Task: estimate the PBEsol ΔSCF on r²SCAN+rVV10 geometries result for a surface Ru atom (bonded to 6 Al and 4 Ru, and to Ga of the adsorbate; level with the adsorbate-free surface's top heavy atom; one of 2 alike) beside reacted GaEt3 (split into C2H5Ga (on Al and Ru) and 2 × C2H5 (on Ru)) on clean RuAl(110) surface (surface coverage 1.00 nm⁻²) (remark: its lab check passed, but had no case like this; other products may be lower).
Answer: XPS chemical shift of Ru 3d5/2 from the substrate component 0.00 eV